DFT results

ZnAsS3 [C2/m] (+1% biaxial strain in the (001) plane) was studied in PET-MAD-S 1.6+D3(BJ) (machine-learned potential), where its strain-induced change in total energy equals 1.874 meV per atom and its mean in-plane stress (negative in compression) equals 1.423 GPa.

Within DFT (r2SCAN), HfSb2 [I4/mmm, no. 139] is found to have a product of resistivity and electron mean free path in the ab plane of 12.91 10⁻¹⁶ Ω m² and a c-axis resistivity–mean free path product of 9.939 10⁻¹⁶ Ω m².

Within WC, Sr2FeAuP2 [P-6m2] (remark: not the ground state) is found to have an atomic volume of 21.7 A^3/atom.

Within DFT (r2SCAN), NbRu2 [Immm, no. 71] is found to have a lowest zone-center optical phonon frequency (negative if imaginary) of 109.8 cm-1.